First-principles data

With ωB97M-V//ωB97X-D3(BJ), we obtain for the gas-phase dissociative ionization e⁻ + TaCl2(NMe2) → TaCl2 + NMe2⁺ (rearranged) + 2 e⁻ (remark: not checked against measurements; a ground state's spin is unsure; spin-contaminated) a thermochemical threshold at 0 K of 9.86 eV. Calculations on the gas-phase dissociative electron attachment e⁻ + Zr(OMe)4(SMe2) → Zr(OMe)3(SMe2)⁻ (as loosely held pieces) + OCH3 with ωB97M-V//ωB97X-D3(BJ) (remark: not checked against measurements) yield a thermochemical threshold at 0 K of 4.64 eV. With ωB97M-V//ωB97X-D3(BJ), we obtain for the capture of a free electron by vapor-phase Fe(CO)₄(PF₃) with dissociation to Fe(CO)₄⁻ + PF₃ (remark: not checked against measurements; the double hybrid and the other functionals disagree) a thermochemical threshold at 0 K of -0.52 eV. Calculations on the gas-phase ion-pair formation e⁻ + MnCp(CO)(N2) → MnCp(N2)⁻ (as loosely held pieces) + CO⁺ + e⁻ with B2GP-PLYP-D3(BJ)//ωB97X-D3(BJ) (remark: not checked against measurements; a ground state's spin is unsure; spin-contaminated) yield a thermochemical threshold at 0 K of 13.94 eV. Calculations on the gas-phase ion-pair formation e⁻ + GeCl2(NHMe2) → GeCl(NHMe2)⁺ + Cl⁻ + e⁻ with CCSD(T)//ωB97X-D3(BJ) (remark: not checked against measurements) yield a thermochemical threshold at 0 K of 6.69 eV. Calculations on the gas-phase dissociative ionization e⁻ + Sn(SMe)4 → Sn(SMe)3 + SMe⁺ (rearranged) + 2 e⁻ with B2GP-PLYP-D3(BJ)//ωB97X-D3(BJ) (remark: not checked against measurements) yield a thermochemical threshold at 0 K of 10.71 eV. Calculations on the gas-phase dissociative electron attachment e⁻ + SbH2(NiPr2) → SbH(NiPr2) + H⁻ with PBE0-D3(BJ)//ωB97X-D3(BJ) (remark: not checked against measurements) yield a thermochemical threshold at 0 K of 1.90 eV. Calculations on the gas-phase dissociative ionization e⁻ + W(CO)4 → W(CO)3⁺ + CO + 2 e⁻ with CCSD(T)//ωB97X-D3(BJ) (remark: not checked against measurements) yield a thermochemical threshold at 0 K of 9.87 eV. With CCSD(T)//ωB97X-D3(BJ), we obtain for the gas-phase dissociative ionization e⁻ + WFCl4 → WCl4 + F⁺ + 2 e⁻ (remark: not checked against measurements) a thermochemical threshold at 0 K of 21.62 eV. Calculations on the gas-phase dissociative electron attachment e⁻ + BMe2(NC4H8) → BMe2 + NC4H8⁻ (ligand: pyrrolidino) with B2GP-PLYP-D3(BJ)//ωB97X-D3(BJ) (remark: not checked against measurements) yield a thermochemical threshold at 0 K of 4.75 eV. Calculations on the gas-phase ion-pair formation e⁻ + GaF3(OMe2) → GaF2(OMe2)⁺ + F⁻ + e⁻ with CCSD(T)//ωB97X-D3(BJ) (remark: not checked against measurements) yield a thermochemical threshold at 0 K of 9.34 eV. With r2SCAN-D4//ωB97X-D3(BJ), we obtain for the gas-phase dissociative ionization e⁻ + Cu(acac)(C2Me2) → Cu(C2Me2)⁺ + acac + 2 e⁻ (C2Me2: 2-butyne, acac: acetylacetonato) (remark: not checked against measurements) a thermochemical threshold at 0 K of 10.66 eV. With PBE0-D3(BJ)//ωB97X-D3(BJ), we obtain for the gas-phase dissociative ionization e⁻ + TaO(OH)(OtBu)2 → TaO(OtBu)2⁺ + OH + 2 e⁻ (remark: not checked against measurements) a thermochemical threshold at 0 K of 12.24 eV. With ωB97M-V//ωB97X-D3(BJ), we obtain for the gas-phase dissociative ionization e⁻ + ScH(NMe2)2 → ScH(NMe2) + NMe2⁺ (rearranged) + 2 e⁻ (remark: not checked against measurements) a thermochemical threshold at 0 K of 9.58 eV. Calculations on the gas-phase ion-pair formation e⁻ + Pd(NH2)(acac) → Pd(acac)⁺ + NH2⁻ + e⁻ (acac: acetylacetonato) with r2SCAN-D4//ωB97X-D3(BJ) (remark: not checked against measurements) yield a thermochemical threshold at 0 K of 9.05 eV. With B2GP-PLYP-D3(BJ)//ωB97X-D3(BJ), we obtain for the gas-phase dissociative electron attachment e⁻ + AsMe2(OtBu) → AsMe2⁻ + OtBu (remark: not checked against measurements) a thermochemical threshold at 0 K of 2.58 eV. With ωB97M-V//ωB97X-D3(BJ), we obtain for the gas-phase dissociative ionization e⁻ + GaCp3 → GaCp2 + Cp⁺ + 2 e⁻ (remark: not checked against measurements) a thermochemical threshold at 0 K of 10.84 eV. With PBE0-D3(BJ)//ωB97X-D3(BJ), we obtain for the gas-phase dissociative ionization e⁻ + WCl5(SMe) → WCl5 + SMe⁺ (rearranged) + 2 e⁻ (remark: not checked against measurements) a thermochemical threshold at 0 K of 9.46 eV. Calculations on the gas-phase ion-pair formation e⁻ + TeCl(NEt2) → Te(NEt2)⁺ + Cl⁻ + e⁻ with PBE0-D3(BJ)//ωB97X-D3(BJ) (remark: not checked against measurements; a ground state's spin is unsure) yield a thermochemical threshold at 0 K of 6.49 eV. Calculations on the gas-phase dissociative ionization e⁻ + Nb(iPr)Cl4 → Nb(iPr)Cl3⁺ + Cl + 2 e⁻ with r2SCAN-D4//ωB97X-D3(BJ) (remark: not checked against measurements) yield a thermochemical threshold at 0 K of 10.28 eV. Calculations on the gas-phase dissociative electron attachment e⁻ + AlCl2(iPr-amd) → AlCl(iPr-amd)⁻ + Cl (iPr-amd: N,N'-diisopropylacetamidinato) with r2SCAN-D4//ωB97X-D3(BJ) (remark: not checked against measurements) yield a thermochemical threshold at 0 K of 4.52 eV. Calculations on the gas-phase dissociative electron attachment e⁻ + Fe(dmbd)(CO)3 → Fe(dmbd)(CO)2⁻ + CO (dmbd: 2,3-dimethylbutadiene) with ωB97M-V//ωB97X-D3(BJ) (remark: not checked against measurements; the double hybrid and the other functionals disagree) yield a thermochemical threshold at 0 K of 0.17 eV. With ωB97M-V//ωB97X-D3(BJ), we obtain for the gas-phase dissociative electron attachment e⁻ + As(NH2)(OtBu)2 → As(NH2)(OtBu)⁻ + OtBu (remark: not checked against measurements) a thermochemical threshold at 0 K of 2.43 eV. Calculations on the gas-phase dissociative electron attachment e⁻ + YCl2(NMe2) → YCl(NMe2) + Cl⁻ with CCSD(T)//ωB97X-D3(BJ) (remark: not checked against measurements) yield a thermochemical threshold at 0 K of 1.87 eV. With r2SCAN-D4//ωB97X-D3(BJ), we obtain for the gas-phase dissociative ionization e⁻ + As(NMe2)3 → As(NMe2)2 + NMe2⁺ (rearranged) + 2 e⁻ (remark: not checked against measurements) a thermochemical threshold at 0 K of 8.14 eV. With PBE0-D3(BJ)//ωB97X-D3(BJ), we obtain for the gas-phase dissociative electron attachment e⁻ + Y(OEt)3 → Y(OEt)2 + OEt⁻ (remark: not checked against measurements) a thermochemical threshold at 0 K of 2.98 eV. Calculations on the gas-phase dissociative ionization e⁻ + Co(CO)(NO)(py) → Co(CO)(py)⁺ + NO + 2 e⁻ (py: pyridine) with B2GP-PLYP-D3(BJ)//ωB97X-D3(BJ) (remark: not checked against measurements; the double hybrid and the other functionals disagree) yield a thermochemical threshold at 0 K of 6.33 eV. Calculations on the gas-phase ion-pair formation e⁻ + TeMe(OSiMe3) → Te(OSiMe3)⁻ + CH3⁺ + e⁻ with CCSD(T)//ωB97X-D3(BJ) (remark: not checked against measurements) yield a thermochemical threshold at 0 K of 9.99 eV. Calculations on the gas-phase dissociative ionization e⁻ + Pt(OH)(dmap) → Pt(OH) + dmap⁺ (rearranged) + 2 e⁻ (dmap: 1-dimethylamino-2-propoxo) with B2GP-PLYP-D3(BJ)//ωB97X-D3(BJ) (remark: not checked against measurements) yield a thermochemical threshold at 0 K of 8.56 eV. With CCSD(T)//ωB97X-D3(BJ), we obtain for the gas-phase dissociative ionization e⁻ + AsPhCl2 → AsPhCl⁺ + Cl + 2 e⁻ (remark: not checked against measurements) a thermochemical threshold at 0 K of 10.72 eV. With PBE0-D3(BJ)//ωB97X-D3(BJ), we obtain for the gas-phase ion-pair formation e⁻ + Co(CO)2(NO)(SMe2) → Co(CO)2(NO)⁻ + Me2S⁺ + e⁻ (remark: not checked against measurements) a thermochemical threshold at 0 K of 7.84 eV. With PBE0-D3(BJ)//ωB97X-D3(BJ), we obtain for the gas-phase dissociative ionization e⁻ + Cu(acac)(thf) → Cu(acac)⁺ + THF + 2 e⁻ (acac: acetylacetonato, thf: tetrahydrofuran) (remark: not checked against measurements; the double hybrid and the other functionals disagree) a thermochemical threshold at 0 K of 8.34 eV.